Q: What does LDA give for the (010) face of CoFe (P2₁/m) (11.8 Å thick layer) (remark: doubtful: it includes the strain energy of another functional's geometry)?
A: The surface energy is 2.89 J/m2.

Q: What does PBEsol give for the (110) face of ordered Hf₀.₅Zr₀.₅N (P4/mmm) (6.8 Å thick layer)?
A: The mean distance to the nearest neighbour is 2.200 Å, the distance between the film's outermost nuclei is 4.752 Å and the shortest distance between two atoms is 2.123 Å.

Task: estimate the LDA result for a sheet of ZnCd3Se4 (I-42m) (1 layer).
Answer: ionization potential 6.17 eV

Task: estimate the r2SCAN result for the (100) face of BaFe₂PAs (I4mm) (7.7 Å thick layer) (remark: doubtful).
Answer: work function 3.74 eV

Task: estimate the WC result for the (100) face of PdZnAl₄ (I422) (9.3 Å thick layer).
Answer: work function 3.91 eV

Q: What does PBE give for ordered In₀.₂₅Al₀.₇₅P (P3m1)?
A: The volume is 22.2 Å³/atom.

Task: estimate the PBEsol result for the (11-20) surface of CoNiSi4 (R-3m) (7.5 Å film).
Answer: mean distance to the nearest neighbour 2.298 Å, distance between the film's outermost nuclei 5.756 Å and shortest distance between two atoms 2.270 Å

Task: estimate the r2SCAN result for a neutral silicon-site vacancy (V_Si) (site 2 of 5) in SnSi₅C₆ (P3m1) (48 atoms/cell).
Answer: mean outward shift of the defect site's first shell of neighbours 0.244 Å and largest shift of a host atom 0.262 Å

Q: What does PBE give for the (100) face of TaMnSi₄ (C2/m) (7.8 Å thick layer)?
A: The magnetic moment is 0.21 μB/atom.

Q: What does rev-vdW-DF2 give for PtSTe (P-3m1)?
A: The density of states within about 0.4 eV of the Fermi level is 0.448 states/eV per atom.

Task: estimate the PBE+D3(BJ) result for a two-dimensional structure of CaNiPI (R3m) (1L nanosheet).
Answer: formation energy -0.75 eV/atom

Task: estimate the r2SCAN result for the (112̄0) face of ordered Ga₀.₅Al₀.₅P (R3m) (7.8 Å thick layer) (remark: doubtful: it includes the strain energy of another functional's geometry).
Answer: surface energy 0.96 J/m2

Task: estimate the PBE result for CoNi₂Al₃ (P3̄m1).
Answer: density of states within about 0.4 eV of the Fermi level 0.584 states/eV per atom

Task: estimate the PBE result for aluminum on the silicon site (Al_Si) in Pt₂Si (I4/mmm) (1 of 8 replaced).
Answer: density of states within about 0.4 eV of the Fermi level 0.282 states/eV per atom

Q: What does PBE+D3(BJ) give for antimony on the arsenic site (Sb_As) in Ga₂AsBi (R3m) (1 of 13 replaced)?
A: The density of states within about 0.4 eV of the Fermi level is 0.110 states/eV per atom.

Task: estimate the PBEsol result for the (101̄0) face of wurtzite AlP (10.0 Å thick layer).
Answer: mean distance to the nearest neighbour 2.323 Å, distance between the film's outermost nuclei 8.225 Å and shortest distance between two atoms 2.256 Å